DFT results

At the PBEsol on HSE06 geometries level, the vacancy-hydrogen pair (V_B–H_i) in hexagonal BN (at the measured lattice, charge 0, spin 1, about C2v symmetry, nucleus: B with 3 N at 1.40 to 1.45 Å, 1.4 Å from the atom with the most spin, mean of 2 alike, the higher in isotropic coupling's size of 2 such) shows an isotropic component of the boron-11 hyperfine interaction of -5.81 MHz, a dipolar hyperfine coupling T of ¹¹B (A∥ = a_iso + 2T) of 3.19 MHz, a boron-11 quadrupole coupling constant (QCC) of 3.17 MHz and a N↑ − N↓ in the atom's Voronoi cell of 0.011 electrons.